We ran PBEsol on Mn3FeF8 [P2/m] and found that its avg. NN distance at the Fe site (6 neighbors) is 2.063 Å. When FeV2NbO8 [C2/m] is calculated with PBE (remark: not the ground state), the avg. NN distance at the Fe site (6 neighbors) is 2.040 Å. When monoclinic FeV₂O₆ [C2/m, #12] is calculated with PBEsol, the avg. NN distance at the Fe site (6 neighbors) is 2.036 Å. When monoclinic Na₂FeVO₄ [C2/m, #12] is calculated with PBE, the avg. NN distance at the Fe site (6 neighbors) is 2.121 Å.